With LAK ΔSCF on r2SCAN geometries, we obtain for a Zn atom (with a share of the trapped electrons; neighbours O at 1.88, 2.14 and 2.14 Å; nearest metal In at 2.60 Å; 3.89 Å from the defect) at an O vacancy holding one H (charge -1; as H on metal; the missing O was bonded to 1 In and 2 Ga; nearest metals Ga at 1.6 Å, In at 2.3 Å, Ga at 2.6 Å, Zn at 3.5 Å and Ga at 3.5 Å) in reduced-density amorphous InGaZnO₄ (ρ = 5.53 g cm⁻³) (remark: not checked against measurements; a learned potential made the glass; metals trap two of the electrons, and in HSE06 such forms are almost never as stable as charge +1; includes a lasting rearrangement of the glass; without the cell's charged background, about 0.2 eV higher per unit of positive charge) a Zn 2p binding energy relative to the average for zinc in the defect-free film of -0.04 eV.